Calculated properties

According to transition-state theory on optB88-vdW//r2SCAN+rVV10 (no better than guessing on published processes), the initial uptake of tricarbonyl(trimethylenemethane)ruthenium after the inhibitor butanal (100 Pa; a layer with a one-molecule gap in each cell wherever it stays) on bare Ru(0001) as against amorphous HfO2 with 6.7 × 10¹⁴ OH/cm² (precursor at 10 Pa) (remark: r2SCAN+rVV10 missed its lab check on sticking probabilities; first steps on ideal surfaces, not a film's selectivity; one patch of a glass that a learned potential made; the limits are for a further step that takes 1 s or no time; this approach missed its lab check on selectivity; uptake on HfO2 is rough; uptake on Ru(0001) is rough) has a lower limit of log10 of the uptake-rate ratio Ru(0001)/HfO2 at 150 °C of 5.5, a lower limit of log10 of the uptake-rate ratio Ru(0001)/HfO2 at 250 °C of 4.7, a lower limit of log10 of the uptake-rate ratio Ru(0001)/HfO2 at 350 °C of 4.3, an upper limit of the log10 uptake-rate ratio Ru(0001)/HfO2 at 150 °C of 7.4, an upper limit of the log10 uptake-rate ratio Ru(0001)/HfO2 at 250 °C of 6.7 and an upper limit of the log10 uptake-rate ratio Ru(0001)/HfO2 at 350 °C of 5.8.